{"formula": "stannite Cu2HgGeS4", "sg": "I-42m", "case": "Mn substituting for Cu, 1 in 8", "xc": "r²SCAN+rVV10", "remark": "doubtful: the moment doesn't fit the electron count, so bands are partly filled on this k-mesh", "net spin magnetisation per cell [Bohr magnetons]": 4.519, "highest spin magnetic moment among all atomic sites [Bohr magnetons]": 4.246}
{"formula": "triclinic MoV2TaO6", "sg": "P1, No. 1", "case": "substitutional N on the O site (site 2 of 2), 1 out of 18", "xc": "r²SCAN+D3(BJ)-ATM", "remark": "doubtful: it includes the strain energy of another functional's geometry", "ΔE_sub [eV]": 2.53}
{"formula": "Y3FeAl3Sn2", "sg": "P-62m", "case": "(10-10) surface, 6.2 Å film", "xc": "r2SCAN meta-GGA", "E_vac − EF [eV]": 3.75}
{"formula": "cubic MoCs2Br6", "sg": "Fm-3m, No. 225", "case": "substitutional S on the Br site, 1 out of 24", "xc": "r2SCAN meta-GGA", "remark": "doubtful: the cells may differ in a second way, such as a distortion that only some of them made, so their differences needn't come from the stated change", "density of states within about 0.4 eV of the Fermi energy [states/eV per atom]": 0.249}
{"formula": "tetragonal Al3Fe2Ru", "sg": "P4/mmm, No. 123", "xc": "SevenNet-l3i5 (machine-learned potential)", "elastic stiffness coefficient c44 [GPa]": 104.8, "ν (Hill average)": 0.286, "vL (polycrystal) [km/s]": 6.832, "aggregate shear-wave velocity VS [km/s]": 3.739, "Debye temperature from elastic constants [K]": 538.3}
{"formula": "cubic CmCd3O4", "sg": "Pm-3m, No. 221", "xc": "r2SCAN meta-GGA", "remark": "doubtful", "density of states within about 0.4 eV of the Fermi energy [states/eV per atom]": 0.115, "spin polarization near EF [%]": -5.90}
{"formula": "SrB2C2", "sg": "I4/mcm", "xc": "HSE06 hybrid DFT", "volume [Å^3/atom]": 11.8}
{"formula": "rhombohedral BiKSTe", "sg": "R3m, No. 160", "case": "(11-20) surface plane, d_slab = 4.3 Å", "xc": "DFT-LDA", "electron affinity [eV]": 2.62}
{"formula": "tetragonal RhLaMgSi2", "sg": "I-4m2, No. 119", "xc": "r2SCAN meta-GGA", "a [Å]": 4.168, "lattice parameter c [Å]": 10.85}
{"formula": "trigonal ordered Mg0.25Cd0.75S0.25Te0.75", "sg": "P3m1, No. 156", "case": "(11-20) surface plane, d_slab = 4.5 Å", "xc": "GGA-PBEsol", "surface formation energy [J/m2]": 0.23}
{"formula": "orthorhombic Pd2Co", "sg": "Immm, No. 71", "case": "(110) surface plane, d_slab = 10.9 Å", "xc": "r2SCAN meta-GGA", "surface formation energy [J/m2]": 1.58}
{"formula": "Al2PBi", "sg": "I-42d", "case": "C substituting for P, 1 in 8", "xc": "HSE06 hybrid DFT", "remark": "doubtful: it includes the strain energy of another functional's geometry", "ΔE_sub [eV]": 2.52}
{"formula": "monoclinic SnPb3Se2Te2", "sg": "Cm, No. 8", "case": "(010) surface plane, d_slab = 8.8 Å", "xc": "PET-OMat-S (machine-learned potential)", "surface formation energy [J/m2]": 0.19}
{"formula": "monoclinic PtCs2P2", "sg": "C2/c, No. 15", "case": "substitutional C on the P site, 1 out of 12", "xc": "GGA-PBEsol", "net spin magnetisation per cell [Bohr magnetons]": 1, "highest spin magnetic moment among all atomic sites [Bohr magnetons]": 0.165}
{"formula": "CuPd2Fe", "case": "(100) surface slab, approximately 8 Å in thickness, {110}-oriented in the parent tetragonal frame, silver in place of the outermost copper", "xc": "GGA-PBEsol", "magnetization M [μB/atom]": 0.96}
{"formula": "ScAl2Si", "sg": "P4/mmm", "case": "In substituting for Al, 1 in 16", "xc": "r2SCAN meta-GGA", "a [Å]": 3.951, "lattice parameter c [Å]": 4.299, "average nearest-neighbor distance at the 12-coordinate dopant site [Å]": 2.974, "per-atom volume change ΔV/V0 [%]": 1.688}
{"formula": "famatinite-type Cu3AsSe4", "case": "substitutional Mg on the As site, 1 out of 4", "xc": "r²SCAN+rVV10", "density of states within about 0.4 eV of the Fermi energy [states/eV per atom]": 0.472}
{"formula": "tetragonal Al2ZnNi2", "sg": "P4/mbm, No. 127", "case": "neutral Al on the Ni site, simulation box of 30 atoms", "xc": "DFT-LDA", "density of states within about 0.4 eV of the Fermi energy [states/eV per atom]": 0.260}
{"formula": "tetragonal Cu8Se", "sg": "I4/mmm, No. 139", "case": "(100) surface plane, d_slab = 15.6 Å", "xc": "r2SCAN meta-GGA", "calculated VBM–CBM gap [eV]": 0.00}
{"formula": "orthorhombic Al5ZnSc6", "sg": "Cmmm, No. 65", "xc": "SG4", "remark": "doubtful: it includes the strain energy of another functional's geometry", "formation enthalpy [eV/atom]": -0.45}
{"formula": "orthorhombic Mg3S2Se", "sg": "Immm, No. 71", "case": "(100) surface plane, d_slab = 7.4 Å", "xc": "HSE06 hybrid DFT", "mean nearest-neighbour distance [Å]": 2.462, "slab thickness d between the centres of the outermost atoms [Å]": 5.965, "minimum interatomic distance [Å]": 2.419}
{"formula": "trigonal CoIrLaO6", "sg": "P312, No. 149", "case": "(11-20) surface plane, d_slab = 7.6 Å", "xc": "r²SCAN+rVV10", "remark": "doubtful: the run may have ended in a false, metastable or unconverged electronic or spin state", "E_vac − EF [eV]": 5.83}
{"formula": "monoclinic ZnHf2Si", "sg": "P2_1/m, No. 11", "case": "(100) surface plane, d_slab = 9.9 Å", "xc": "BEEF-vdW", "E_vac − EF [eV]": 4.55}
{"formula": "tetragonal Al3Cu2Co2", "sg": "I4mm, No. 107", "xc": "r2SCAN meta-GGA", "density of states within about 0.4 eV of the Fermi energy [states/eV per atom]": 0.390, "spin polarization near EF [%]": 5.02, "highest spin magnetic moment among all atomic sites [Bohr magnetons]": 0.646}
{"formula": "tetragonal Zn4O3S", "sg": "I-42m, No. 121", "case": "(100) surface plane, d_slab = 11.9 Å", "xc": "BLYP", "IP [eV]": 4.00}
{"formula": "tetragonal SnHfSc", "sg": "P4/nmm, No. 129", "case": "(100) surface plane, d_slab = 10.5 Å", "xc": "rev-vdW-DF2", "density of states within about 0.2 eV of the Fermi energy [states/eV per atom]": 1.109}
{"formula": "monoclinic ordered BaAl0.5Ga1.5Se4", "sg": "Pm, No. 6", "xc": "GGA-PBEsol", "vL (polycrystal) [km/s]": 3.292, "aggregate shear-wave velocity VS [km/s]": 1.851, "Debye temperature from elastic constants [K]": 201.3}
{"formula": "cubic GaCoFeSi", "sg": "F-43m, No. 216", "case": "(110) surface plane, d_slab = 3.9 Å", "xc": "HSE06 hybrid DFT", "remark": "doubtful: the cells may be in different spin or electronic states, so their differences needn't come from the stated change", "density of states within about 0.2 eV of the Fermi energy [states/eV per atom]": 0.096}
{"formula": "BaAu3Bi3", "sg": "P63/m", "case": "neutral Au vacancy, 28-atom cell, from the pure elements", "xc": "GGA-PBEsol", "ΔEf [eV]": 0.65}
{"formula": "BaMnCO3F2", "sg": "P63/m", "case": "neutral Ba vacancy, 48-atom cell", "xc": "r²SCAN+rVV10", "net spin magnetisation per cell [Bohr magnetons]": 28}
{"formula": "monoclinic ScY7Si8", "sg": "C2/m, No. 12", "case": "near configuration", "xc": "r2SCAN meta-GGA", "closest separation of the Sc atom pair [Å]": 3.417}
{"formula": "triclinic Bi2Pd5", "sg": "P-1, No. 2", "case": "neutral interstitial Pd, simulation box of 28 atoms", "xc": "EV93", "density of states within about 0.4 eV of the Fermi energy [states/eV per atom]": 0.506}